First-principles data

r2SCAN meta-GGA run on tetragonal lanthanum nickel platinum silicide La2NiPt4Si3 (space group P-4m2) finished: mean Bader basin volume V_Bader of La = 19.9 Å^3, mean Bader basin volume V_Bader of Ni = 12.6 Å^3, mean Bader basin volume V_Bader of Pt = 22.9 Å^3, mean Bader basin volume V_Bader of Si = 12.6 Å^3